Simulation summary

1. monoclinic Ra2SrCaBr8 in No. 12, uniaxial strain ε = +1% along [010]: hybrid DFT (HSE06) calculated smallest direct gap 5.311 eV, energy relative to the unstrained cell 0.134 meV/atom, uniaxial stress, positive in tension 0.127 GPa
2. beta-YPS, +1% biaxial strain parallel to (001): hybrid DFT (HSE06) calculated smallest direct gap 6.481 eV
3. monoclinic Sr2BaPbTe4 in No. 10: DFT-LDA calculated smallest direct gap 1.859 eV
4. InAl3P4 in Amm2: hybrid DFT (HSE06) calculated smallest direct gap 2.189 eV
5. tetragonal ScGaAl2N4 in No. 111, uniaxial strain ε = -3% along [001]: hybrid DFT (HSE06) calculated smallest direct gap 4.682 eV
6. monoclinic silver tantalate in No. 12, +1.6% biaxial strain parallel to (010): rev-vdW-DF2 calculated smallest direct gap 1.777 eV
7. monoclinic Y2H2SeS3 in No. 6: r2SCAN+D3(BJ) calculated smallest direct gap 2.682 eV
8. orthorhombic Sr2HfO4 in No. 55: N12-SX calculated smallest direct gap 5.227 eV
9. trigonal RbAlSbH in No. 156: HSEsol calculated smallest direct gap 2.315 eV
10. GaB2P2Sb in P3m1, at 5 GPa: hybrid DFT (HSE06) calculated smallest direct gap 1.295 eV
11. AuAlS2 in C2/c, +0.75% biaxial strain in the (001) plane: GW (G0W0@HSE06) calculated smallest direct gap 2.152 eV
12. wurtzite Si0.5Ge0.5 in No. 186: GFN1-xTB (tight binding) calculated smallest direct gap 1.050 eV
13. Ga6P2As3Sb in P-4m2: B3PW91 calculated smallest direct gap 1.546 eV
14. Sr2GeO4 in I4/mmm: hybrid DFT (HSE06) calculated smallest direct gap 5.003 eV
15. Ag4Zn2Si2Se3S5 in P1, +3% uniaxial strain along [100]: DFT-LDA calculated smallest direct gap 1.185 eV
16. tetragonal ordered Ba0.5Sr0.5Te in No. 123, +2% strain along the [001] axis, no transverse cell relaxation: M06 calculated smallest direct gap 3.078 eV